DFT results

| formula | system | functional | remark | result |
|---|---|---|---|---|
| Ga-O bond-breaking step in wet etching of Ga2O3 (modeled by the Ga(OH)2(H2O)-OGa(OH)2(H2O) cluster) by liquid water | 3 further explicit waters, in pure water, hydrolysis | ωB97M-V/C-PCM//B3LYP-D4 | this method missed its lab check; includes the metal's uptake of water; the metal may hold too few waters; forms with a further bridge, which can be much lower, were left out | Gibbs energy of the reactant complex relative to the separated reactants (25 °C) -12.3 kJ/mol; Gibbs energy of the transition state relative to the separated reactants (Ga-O breaks, 25 °C) 14.0 kJ/mol; Gibbs energy of the product complex relative to the separated reactants (25 °C) -5.4 kJ/mol |
| aqueous-phase scission of the zirconium–oxygen bond in Zr(OH)3-OZr(OH)3 (a molecular model for ZrO2) by HCl | 3 further explicit waters, etchant at 1 mol/L, its parts already together, a path on which the metal first binds the new group | PBE0-D3(BJ)/SMD//B3LYP-D4 | this method missed its lab check; includes the metal's uptake of water; the metal may hold too few waters; forms with a further bridge, which can be much lower, were left out | Gibbs energy of the reactant complex relative to the separated reactants (25 °C) -79.0 kJ/mol; Gibbs energy of the first transition state relative to the separated reactants (Zr-Cl forms, 25 °C) -62.8 kJ/mol; Gibbs energy of the intermediate relative to the separated reactants (with the bond whole and a new group other than water on the metal, 25 °C) -89.2 kJ/mol; Gibbs energy of the second transition state relative to the separated reactants (Zr-O breaks, 25 °C) -48.3 kJ/mol; Gibbs energy of the product complex relative to the separated reactants (25 °C) -64.4 kJ/mol |
| aqueous-phase scission of the silicon–nitrogen bond in Si(OH)3-NHBH2 (a molecular model for SiBN) by HF | 3 further explicit waters, etchant at 1 mol/L, associative path | PBE0-D3(BJ)/SMD//B3LYP-D4 | this method missed its lab check | Gibbs energy of the reactant complex relative to the separated reactants (25 °C) 13.0 kJ/mol; Gibbs energy of the first transition state relative to the separated reactants (Si-F forms and H transfer, 25 °C) 60.4 kJ/mol; Gibbs energy of the intermediate relative to the separated reactants (adduct, 25 °C) 36.3 kJ/mol; Gibbs energy of the second transition state relative to the separated reactants (Si-N breaks and H transfer, 25 °C) 69.3 kJ/mol; Gibbs energy of the product complex relative to the separated reactants (25 °C) -44.5 kJ/mol |
| aqueous cleavage of the Si-Si bond of SiH3-SiH3 (a cluster model of silicon) by water | 3 further explicit waters, in pure water, direct path with no adduct | ωB97M-V/C-PCM//B3LYP-D4 | this method missed its lab check | Gibbs energy of the reactant complex relative to the separated reactants (25 °C) 24.2 kJ/mol; Gibbs energy of the first transition state relative to the separated reactants (Si-O forms, Si-Si breaks and 2 H transfers, 25 °C) 143.1 kJ/mol; Gibbs energy of the intermediate relative to the separated reactants (with the bond broken and a new group on the center, 25 °C) 118.8 kJ/mol; Gibbs energy of the product complex relative to the separated reactants (25 °C) -57.5 kJ/mol |
| the aqueous cleavage of the Si-N bond of Si(OH)3-N(SiH3)2 (a cluster model of silicon nitride) by acid hydrolysis with H3O⁺ | 3 further explicit waters, etchant at 1 mol/L, associative path | DLPNO-CCSD(T)/CBS//B3LYP-D4 plus ωB97M-V/SMD solvation | this method missed its lab check | Gibbs energy of the reactant complex relative to the separated reactants (25 °C) 32.9 kJ/mol; Gibbs energy of the first transition state relative to the separated reactants (Si-O forms, 25 °C) 71.6 kJ/mol; Gibbs energy of the intermediate relative to the separated reactants (adduct, 25 °C) 55.2 kJ/mol; Gibbs energy of the second transition state relative to the separated reactants (Si-N breaks and H transfer, 25 °C) 63.2 kJ/mol; Gibbs energy of the product complex relative to the separated reactants (25 °C) 4.4 kJ/mol |
| Si–O bond scission in Si(OSiH3)2(CH3)–OSiH3 (low-k SiCOH cluster model) by H3PO4 together with H3O⁺ in water | 3 further explicit waters, etchant at 1 mol/L, its parts already together, direct path with no adduct | ωB97M-V/C-PCM//B3LYP-D4 | this method missed its lab check | Gibbs energy of the reactant complex relative to the separated reactants (25 °C) 29.6 kJ/mol; Gibbs energy of the transition state relative to the separated reactants (Si-O forms, Si-O breaks and 2 H transfers, 25 °C) 78.0 kJ/mol; Gibbs energy of the product complex relative to the separated reactants (25 °C) 35.7 kJ/mol |
| H3O⁺-mediated Ge–O bond hydrolysis in GeCl2(OH)–OGeH3 (GeO2 cluster model) in aqueous solution | 3 further explicit waters, etchant at 1 mol/L, associative path | r2SCAN-D4/SMD//B3LYP-D4 | this method missed its lab check | Gibbs energy of the reactant complex relative to the separated reactants (25 °C) 25.9 kJ/mol; Gibbs energy of the first transition state relative to the separated reactants (Ge-O forms, 25 °C) 50.7 kJ/mol; Gibbs energy of the first intermediate relative to the separated reactants (adduct, 25 °C) 47.6 kJ/mol; Gibbs energy of the second intermediate relative to the separated reactants (adduct, 25 °C) 43.1 kJ/mol; Gibbs energy of the third intermediate relative to the separated reactants (adduct, 25 °C) 39.8 kJ/mol; Gibbs energy of the fourth transition state relative to the separated reactants (Ge-O breaks, 25 °C) 55.0 kJ/mol |
| the aqueous cleavage of the Si-N bond of Si(NHSiH3)2F-NHSiH3 (a cluster model of silicon nitride) by NH2OH (by its O) | 3 further explicit waters, etchant at 1 mol/L, associative path | LC-ωPBE-D3(BJ)/SMD//B3LYP-D4 | this method missed its lab check | Gibbs energy of the reactant complex relative to the separated reactants (25 °C) 30.5 kJ/mol; Gibbs energy of the first transition state relative to the separated reactants (Si-O forms, 25 °C) 46.7 kJ/mol; Gibbs energy of the first intermediate relative to the separated reactants (adduct, 25 °C) 23.6 kJ/mol; Gibbs energy of the second transition state relative to the separated reactants (H transfer, 25 °C) 65.8 kJ/mol; Gibbs energy of the second intermediate relative to the separated reactants (adduct, 25 °C) 30.6 kJ/mol; Gibbs energy of the third intermediate relative to the separated reactants (adduct, 25 °C) 26.3 kJ/mol |
| breaking of the Si-N bond by HF2⁻(aq) in SiN_x modeled as the cluster Si(NHSiH3)2(NH2)-NHSiH3 | 3 further explicit waters, etchant at 1 mol/L, associative path | LC-ωPBE-D3(BJ)/SMD//B3LYP-D4 | this method missed its lab check | Gibbs energy of the reactant complex relative to the separated reactants (25 °C) 18.8 kJ/mol; Gibbs energy of the first transition state relative to the separated reactants (Si-F forms, 25 °C) 37.2 kJ/mol; Gibbs energy of the first intermediate relative to the separated reactants (adduct, 25 °C) -26.4 kJ/mol; Gibbs energy of the second transition state relative to the separated reactants (2 H transfers, 25 °C) 47.2 kJ/mol; Gibbs energy of the second intermediate relative to the separated reactants (adduct, 25 °C) 47.2 kJ/mol; Gibbs energy of the third intermediate relative to the separated reactants (adduct, 25 °C) 15.3 kJ/mol |
| Ge–Si bond oxidation by peracetic acid (PAA) in water for the Ge(OSiH3)2(SiH3)-SiH3 cluster model of SiGe beneath its native oxide | 3 further explicit waters, etchant at 1 mol/L, multistep oxidation | ωB97M-V/SMD//B3LYP-D4 | this method missed its lab check | Gibbs energy of the reactant complex relative to the separated reactants (25 °C) 19.9 kJ/mol; Gibbs energy of the first transition state relative to the separated reactants (Ge-O forms and 3 H transfers, 25 °C) 67.2 kJ/mol; Gibbs energy of the first intermediate relative to the separated reactants (adduct, 25 °C) 60.4 kJ/mol; Gibbs energy of the second transition state relative to the separated reactants (Si-O forms and Ge-O breaks, 25 °C) 82.0 kJ/mol; Gibbs energy of the second intermediate relative to the separated reactants (with the bond whole, 25 °C) 68.5 kJ/mol; Gibbs energy of the third transition state relative to the separated reactants (Ge-O forms, Ge-Si breaks, O-O breaks and H transfer, 25 °C) 79.1 kJ/mol |
| aqueous Ge(SiH3)F2-SiH3 + OH⁻ reaction (Ge–Si cleavage, SiGe cluster model) | 3 further explicit waters, etchant at 1 mol/L, associative path | LC-ωPBE-D3(BJ)/SMD//B3LYP-D4 | this method missed its lab check | Gibbs energy of the reactant complex relative to the separated reactants (25 °C) 26.3 kJ/mol; Gibbs energy of the intermediate relative to the separated reactants (adduct, 25 °C) -38.8 kJ/mol; Gibbs energy of the second transition state relative to the separated reactants (Ge-Si breaks and H transfer, 25 °C) 86.6 kJ/mol; Gibbs energy of the product complex relative to the separated reactants (25 °C) -71.7 kJ/mol |
| the aqueous cleavage of the Si-C bond of SiF3-CH3 (a cluster model of a low-k organosilicate) by HF | 1 further explicit water, etchant at 1 mol/L, associative path | DLPNO-CCSD(T)/CBS//B3LYP-D4 plus ωB97M-V/SMD solvation | this method missed its lab check | Gibbs energy of the reactant complex relative to the separated reactants (25 °C) 28.2 kJ/mol; Gibbs energy of the intermediate relative to the separated reactants (adduct, 25 °C) 58.7 kJ/mol; Gibbs energy of the second transition state relative to the separated reactants (Si-O forms, Si-C breaks and H transfer, 25 °C) 157.6 kJ/mol; Gibbs energy of the product complex relative to the separated reactants (25 °C) -58.9 kJ/mol |
| cleavage of the Si–F bond in SiF3-F by aqueous NH3 | 3 further explicit waters, etchant at 1 mol/L, associative path | r2SCAN-D4/SMD//B3LYP-D4 | this method missed its lab check | Gibbs energy of the reactant complex relative to the separated reactants (25 °C) 28.7 kJ/mol; Gibbs energy of the first intermediate relative to the separated reactants (adduct, 25 °C) -67.4 kJ/mol; Gibbs energy of the second transition state relative to the separated reactants (2 H transfers, 25 °C) -25.5 kJ/mol; Gibbs energy of the second intermediate relative to the separated reactants (adduct, 25 °C) -19.5 kJ/mol; Gibbs energy of the third transition state relative to the separated reactants (Si-N forms, 25 °C) 6.4 kJ/mol; Gibbs energy of the third intermediate relative to the separated reactants (adduct, 25 °C) -53.4 kJ/mol |
| aqueous Si-O scission with F⁻ as the etching species (Si(OH)3-OSi(OH)F2 cluster for SiO2) | 3 further explicit waters, etchant at 1 mol/L, associative path | LC-ωPBE-D3(BJ)/SMD//B3LYP-D4 | this method missed its lab check | Gibbs energy of the reactant complex relative to the separated reactants (25 °C) -4.2 kJ/mol; Gibbs energy of the first transition state relative to the separated reactants (Si-F forms, 25 °C) 37.5 kJ/mol; Gibbs energy of the intermediate relative to the separated reactants (adduct, 25 °C) 5.8 kJ/mol; Gibbs energy of the second transition state relative to the separated reactants (Si-O breaks, 25 °C) 39.6 kJ/mol; Gibbs energy of the product complex relative to the separated reactants (25 °C) 11.7 kJ/mol |
| the aqueous cleavage of the Si-H bond of SiH(SiH3)2-H (a cluster model of silicon) by OH⁻ | 3 further explicit waters, etchant at 1 mol/L, associative path | DLPNO-CCSD(T)/CBS//B3LYP-D4 plus ωB97M-V/SMD solvation | this method missed its lab check | Gibbs energy of the reactant complex relative to the separated reactants (25 °C) 32.3 kJ/mol; Gibbs energy of the first transition state relative to the separated reactants (Si-O forms, 25 °C) 51.9 kJ/mol; Gibbs energy of the first intermediate relative to the separated reactants (adduct, 25 °C) 40.9 kJ/mol; Gibbs energy of the second transition state relative to the separated reactants (Si-H breaks, 25 °C) 76.2 kJ/mol; Gibbs energy of the second intermediate relative to the separated reactants (with the bond broken and a new group on the center, 25 °C) 67.5 kJ/mol; Gibbs energy of the product complex relative to the separated reactants (25 °C) -60.4 kJ/mol |
| aqueous cleavage of the Si-O bond of Si(OPO(OH)2)(OSiH3)2-OSiH3 (a cluster model of SiO2) by HF | 3 further explicit waters, etchant at 1 mol/L, associative path | PBE0-D3(BJ)/SMD//B3LYP-D4 | this method missed its lab check | Gibbs energy of the reactant complex relative to the separated reactants (25 °C) -11.4 kJ/mol; Gibbs energy of the first transition state relative to the separated reactants (Si-F forms and H transfer, 25 °C) 31.3 kJ/mol; Gibbs energy of the first intermediate relative to the separated reactants (adduct, 25 °C) 6.1 kJ/mol; Gibbs energy of the second transition state relative to the separated reactants (H transfer, 25 °C) 18.1 kJ/mol; Gibbs energy of the second intermediate relative to the separated reactants (adduct, 25 °C) 19.8 kJ/mol; Gibbs energy of the third transition state relative to the separated reactants (Si-O breaks, 25 °C) 25.3 kJ/mol |
| Si-Si scission by HF(aq) (Si model cluster: SiH2(OH)-SiH2OH) | 3 further explicit waters, etchant at 1 mol/L, associative path | PBE0-D3(BJ)/SMD//B3LYP-D4 | this method missed its lab check | Gibbs energy of the reactant complex relative to the separated reactants (25 °C) 9.9 kJ/mol; Gibbs energy of the first transition state relative to the separated reactants (Si-F forms, 25 °C) 52.2 kJ/mol; Gibbs energy of the first intermediate relative to the separated reactants (adduct, 25 °C) 45.1 kJ/mol; Gibbs energy of the second transition state relative to the separated reactants (Si-Si breaks, 25 °C) 74.8 kJ/mol; Gibbs energy of the second intermediate relative to the separated reactants (with the bond broken and a new group on the center, 25 °C) 57.9 kJ/mol; Gibbs energy of the third transition state relative to the separated reactants (4 H transfers, 25 °C) 65.6 kJ/mol |
| Si-Si scission by HF(aq) (Si model cluster: Si(SiH3)(OH)2-SiH3) | 3 further explicit waters, etchant at 1 mol/L, associative path | DLPNO-CCSD(T)/CBS//B3LYP-D4 plus ωB97M-V/SMD solvation | this method missed its lab check | Gibbs energy of the reactant complex relative to the separated reactants (25 °C) 20.8 kJ/mol; Gibbs energy of the first transition state relative to the separated reactants (Si-F forms and 2 H transfers, 25 °C) 71.6 kJ/mol; Gibbs energy of the intermediate relative to the separated reactants (adduct, 25 °C) 47.7 kJ/mol; Gibbs energy of the second transition state relative to the separated reactants (Si-Si breaks and 2 H transfers, 25 °C) 82.8 kJ/mol; Gibbs energy of the product complex relative to the separated reactants (25 °C) -113.3 kJ/mol |
| the aqueous cleavage of the Ge-Ge bond of Ge(GeH3)(OH)2-GeH3 (a cluster model of germanium) by NH3 | 3 further explicit waters, etchant at 1 mol/L, direct path with no adduct | LC-ωPBE-D3(BJ)/SMD//B3LYP-D4 | this method missed its lab check | Gibbs energy of the reactant complex relative to the separated reactants (25 °C) 20.2 kJ/mol; Gibbs energy of the first transition state relative to the separated reactants (Ge-N forms and Ge-Ge breaks, 25 °C) 135.7 kJ/mol; Gibbs energy of the intermediate relative to the separated reactants (with the bond broken and a new group on the center, 25 °C) 131.7 kJ/mol; Gibbs energy of the second transition state relative to the separated reactants (H transfer, 25 °C) 135.3 kJ/mol; Gibbs energy of the product complex relative to the separated reactants (25 °C) 26.7 kJ/mol |
| aqueous Si-Si bond oxidation reaction Si(SiH3)2F-SiH3 + H2O2 (cluster model of silicon) | 3 further explicit waters, etchant at 1 mol/L, multistep oxidation | ωB97M-V/C-PCM//B3LYP-D4 | this method missed its lab check | Gibbs energy of the reactant complex relative to the separated reactants (25 °C) 26.4 kJ/mol; Gibbs energy of the intermediate relative to the separated reactants (adduct, 25 °C) 59.0 kJ/mol; Gibbs energy of the second transition state relative to the separated reactants (Si-O forms, Si-Si breaks, O-O breaks and H transfer, 25 °C) 84.1 kJ/mol; Gibbs energy of the product complex relative to the separated reactants (25 °C) -498.6 kJ/mol |
| the aqueous cleavage of the Si-Ge bond of SiH3-GeH3 (a cluster model of SiGe) by OH⁻ | 3 further explicit waters, etchant at 1 mol/L, associative path | r2SCAN-D4/SMD//B3LYP-D4 | this method missed its lab check | Gibbs energy of the reactant complex relative to the separated reactants (25 °C) 31.2 kJ/mol; Gibbs energy of the first transition state relative to the separated reactants (Si-O forms, 25 °C) 51.6 kJ/mol; Gibbs energy of the first intermediate relative to the separated reactants (adduct, 25 °C) 21.5 kJ/mol; Gibbs energy of the second intermediate relative to the separated reactants (with the bond broken and a new group on the center, 25 °C) 8.4 kJ/mol; Gibbs energy of the third transition state relative to the separated reactants (H transfer, 25 °C) 4.3 kJ/mol; Gibbs energy of the product complex relative to the separated reactants (25 °C) -62.2 kJ/mol |
| the aqueous cleavage of the Si-O bond of SiF3-OSiH3 (a cluster model of SiO2) by water | 3 further explicit waters, in pure water, associative path | ωB97M-V/SMD//B3LYP-D4 | this method missed its lab check | Gibbs energy of the reactant complex relative to the separated reactants (25 °C) 20.3 kJ/mol; Gibbs energy of the first transition state relative to the separated reactants (Si-O forms, 25 °C) 27.6 kJ/mol; Gibbs energy of the first intermediate relative to the separated reactants (adduct, 25 °C) 10.8 kJ/mol; Gibbs energy of the second intermediate relative to the separated reactants (adduct, 25 °C) 6.4 kJ/mol; Gibbs energy of the third transition state relative to the separated reactants (Si-O breaks and H transfer, 25 °C) 28.0 kJ/mol; Gibbs energy of the product complex relative to the separated reactants (25 °C) 17.4 kJ/mol |
| aqueous cleavage of the Si-Si bond of SiF-Si across the dimer of a nine-atom cage cut from Si(100) and capped with H (a cluster model of silicon) by F⁻ | 3 further explicit waters, etchant at 1 mol/L, associative path | ωB97M-V/SMD//B3LYP-D4 | this method missed its lab check | Gibbs energy of the reactant complex relative to the separated reactants (25 °C) 33.3 kJ/mol; Gibbs energy of the first intermediate relative to the separated reactants (adduct, 25 °C) 18.0 kJ/mol; Gibbs energy of the second intermediate relative to the separated reactants (with the bond broken and a new group on the center, 25 °C) 26.5 kJ/mol; Gibbs energy of the third intermediate relative to the separated reactants (with the bond broken and a new group on the center, 25 °C) 25.6 kJ/mol; Gibbs energy of the fourth transition state relative to the separated reactants (H transfer, 25 °C) 40.2 kJ/mol; Gibbs energy of the product complex relative to the separated reactants (25 °C) -94.3 kJ/mol |
| Si-O scission by HF(aq) in Si(OH)3-OSn(OH)3 (Sn silicate cluster) | 3 further explicit waters, etchant at 1 mol/L, associative path | ωB97M-V/C-PCM//B3LYP-D4 | this method missed its lab check; includes the metal's uptake of water; the metal may hold too few waters; forms with a further bridge, which can be much lower, were left out | Gibbs energy of the reactant complex relative to the separated reactants (25 °C) -40.0 kJ/mol; Gibbs energy of the first transition state relative to the separated reactants (Si-F forms, 25 °C) 14.9 kJ/mol; Gibbs energy of the intermediate relative to the separated reactants (adduct, 25 °C) -45.3 kJ/mol; Gibbs energy of the second transition state relative to the separated reactants (Si-O breaks, 25 °C) -25.9 kJ/mol; Gibbs energy of the product complex relative to the separated reactants (25 °C) -42.1 kJ/mol |
| rupture of the Si–N linkage of the Si(OH)2-NH moiety in a ring-shaped silicon nitride model cluster, Si(OH)2NH(SiH2NH)2, by H3PO4 in water | 3 further explicit waters, etchant at 1 mol/L, associative path | LC-ωPBE-D3(BJ)/SMD//B3LYP-D4 | this method missed its lab check | Gibbs energy of the reactant complex relative to the separated reactants (25 °C) 12.1 kJ/mol; Gibbs energy of the first transition state relative to the separated reactants (Si-O forms, 25 °C) 28.1 kJ/mol; Gibbs energy of the first intermediate relative to the separated reactants (adduct, 25 °C) 3.1 kJ/mol; Gibbs energy of the second intermediate relative to the separated reactants (adduct, 25 °C) 8.5 kJ/mol; Gibbs energy of the second transition state relative to the separated reactants (H transfer, 25 °C) 8.8 kJ/mol; Gibbs energy of the third intermediate relative to the separated reactants (adduct, 25 °C) 7.0 kJ/mol |
| aqueous Ge(OH)3-H + H2O reaction (Ge-H cleavage) | 3 further explicit waters, in pure water, associative path | r2SCAN-D4/SMD//B3LYP-D4 | this method missed its lab check | Gibbs energy of the reactant complex relative to the separated reactants (25 °C) 7.9 kJ/mol; Gibbs energy of the intermediate relative to the separated reactants (adduct, 25 °C) 62.5 kJ/mol; Gibbs energy of the second transition state relative to the separated reactants (Ge-H breaks and H transfer, 25 °C) 116.0 kJ/mol; Gibbs energy of the product complex relative to the separated reactants (25 °C) -5.9 kJ/mol |
| the aqueous cleavage of the Si-N bond of SiF3-NHSiH3 (a cluster model of silicon nitride) by H3PO4 with H3O⁺ | 3 further explicit waters, etchant at 1 mol/L, its parts already together, associative path | ωB97M-V/SMD//B3LYP-D4 | this method missed its lab check | Gibbs energy of the reactant complex relative to the separated reactants (25 °C) 25.9 kJ/mol; Gibbs energy of the first intermediate relative to the separated reactants (adduct, 25 °C) 14.4 kJ/mol; Gibbs energy of the second transition state relative to the separated reactants (H transfer, 25 °C) 32.2 kJ/mol; Gibbs energy of the second intermediate relative to the separated reactants (adduct, 25 °C) -11.7 kJ/mol; Gibbs energy of the third transition state relative to the separated reactants (Si-O forms and H transfer, 25 °C) -3.3 kJ/mol; Gibbs energy of the third intermediate relative to the separated reactants (adduct, 25 °C) -40.2 kJ/mol |
| the aqueous cleavage of the Si-Si bond of Si(SiH3)2(OH)-SiH3 (a cluster model of silicon) by water (helped by HF) | 3 further explicit waters, etchant at 1 mol/L, associative path | ωB97M-V/SMD//B3LYP-D4 | this method missed its lab check | Gibbs energy of the reactant complex relative to the separated reactants (25 °C) 22.8 kJ/mol; Gibbs energy of the first transition state relative to the separated reactants (Si-O forms and H transfer, 25 °C) 109.2 kJ/mol; Gibbs energy of the intermediate relative to the separated reactants (adduct, 25 °C) 102.5 kJ/mol; Gibbs energy of the second transition state relative to the separated reactants (Si-Si breaks and 2 H transfers, 25 °C) 125.6 kJ/mol; Gibbs energy of the product complex relative to the separated reactants (25 °C) -58.8 kJ/mol |
| Si–Ge bond oxidation reaction between SiH2(GeH3)-GeH3 (cluster representation of SiGe) and the aqueous H2O2/NH3 system | 3 further explicit waters, etchant at 1 mol/L, its parts already together, multistep oxidation | ωB97M-V/C-PCM//B3LYP-D4 | this method missed its lab check | Gibbs energy of the reactant complex relative to the separated reactants (25 °C) 42.0 kJ/mol; Gibbs energy of the first transition state relative to the separated reactants (Si-O forms, 25 °C) 65.4 kJ/mol; Gibbs energy of the intermediate relative to the separated reactants (adduct, 25 °C) 51.2 kJ/mol; Gibbs energy of the second transition state relative to the separated reactants (Ge-O forms, Si-Ge breaks, O-O breaks and 2 H transfers, 25 °C) 97.9 kJ/mol; Gibbs energy of the product complex relative to the separated reactants (25 °C) -379.3 kJ/mol |
| aqueous GaF2(H2O)-OGa(OH)2(H2O) + HF2⁻ reaction (Ga–O cleavage, Ga2O3 cluster model) | 3 further explicit waters, etchant at 1 mol/L, a path on which the metal first binds the new group | ωB97M-V/C-PCM//B3LYP-D4 | this method missed its lab check; includes the metal's uptake of water; the metal may hold too few waters; forms with a further bridge, which can be much lower, were left out | Gibbs energy of the reactant complex relative to the separated reactants (25 °C) -9.6 kJ/mol; Gibbs energy of the first transition state relative to the separated reactants (Ga-F forms and H transfer, 25 °C) -8.6 kJ/mol; Gibbs energy of the first intermediate relative to the separated reactants (with the bond whole and a new group other than water on the metal, 25 °C) -40.4 kJ/mol; Gibbs energy of the second transition state relative to the separated reactants (Ga-F forms, 25 °C) -34.1 kJ/mol; Gibbs energy of the second intermediate relative to the separated reactants (with the bond whole and a new group other than water on the metal, 25 °C) -73.8 kJ/mol; Gibbs energy of the third transition state relative to the separated reactants (Ga-O breaks, 25 °C) -41.4 kJ/mol |
| aqueous Hf(OH)3-OHf(OH)3 + OH⁻ reaction (Hf–O cleavage, HfO2 cluster model) | no further explicit waters, etchant at 1 mol/L, hydrolysis | ωB97M-V/SMD//B3LYP-D4 | this method missed its lab check; includes the metal's uptake of water; the metal may hold too few waters; with so few waters the separated reactants lie too high, so the etchant seems too reactive; forms with a further bridge, which can be much lower, were left out | Gibbs energy of the reactant complex relative to the separated reactants (25 °C) -97.0 kJ/mol; Gibbs energy of the transition state relative to the separated reactants (Hf-O breaks, 25 °C) 2.7 kJ/mol; Gibbs energy of the product complex relative to the separated reactants (25 °C) 0.7 kJ/mol |
| the aqueous cleavage of the Si-O bond of Si(OH)3-OSi(OH)3 (a cluster model of SiO2) by HF2⁻ | 1 further explicit water, etchant at 1 mol/L, associative path | LC-ωPBE-D3(BJ)/SMD//B3LYP-D4 | this method missed its lab check; with so few waters the separated reactants lie too high, so the etchant seems too reactive | Gibbs energy of the reactant complex relative to the separated reactants (25 °C) -2.8 kJ/mol; Gibbs energy of the first transition state relative to the separated reactants (Si-F forms, 25 °C) 35.3 kJ/mol; Gibbs energy of the intermediate relative to the separated reactants (adduct, 25 °C) 22.0 kJ/mol; Gibbs energy of the second transition state relative to the separated reactants (Si-O breaks and H transfer, 25 °C) 36.5 kJ/mol; Gibbs energy of the product complex relative to the separated reactants (25 °C) 7.0 kJ/mol |